When defect chalcopyrite ZnGa2Se4 (space group I-4) is calculated with r²SCAN, the average electron effective mass is 0.18 m0.
When MgCl2·10H2O (space group C2/m) is calculated with r2SCAN+rVV10, the average electron effective mass is 0.46 m0.
When BI3 (space group P63/m) is calculated with r2SCAN+rVV10, the average electron effective mass is 2.10 m0.
We ran r2SCAN+rVV10 on C18H12 (space group P21/c) and found that its average electron effective mass is 3.70 m0.
We ran r²SCAN on trigonal RbK3Se2O8 (space group P-3m1) and found that its average electron effective mass is 0.54 m0.
When hexagonal Mo2TeSe3 (space group P-6m2) is calculated with r2SCAN+rVV10, the average electron effective mass is 0.77 m0.
We ran r2SCAN+rVV10 on KCd3Cl7·4H2O (space group P21/m) and found that its average electron effective mass is 0.44 m0.
When tetragonal PaRb3S8 (space group I-42m) is calculated with r2SCAN+rVV10, the average electron effective mass is 12.00 m0.
When monoclinic Y2TbSmN4 (space group P2/m) is calculated with r²SCAN, the average electron effective mass is 0.20 m0.
When Na3Li2AlSi2O8 (space group Cmce) is calculated with r²SCAN, the average electron effective mass is 0.50 m0.
When monoclinic SnAg3P7 (space group P21/m) is calculated with r²SCAN, the average electron effective mass is 0.42 m0.
When Rb2NbI2Cl4 (space group Fmmm) is calculated with r2SCAN+rVV10, the average electron effective mass is 1.50 m0.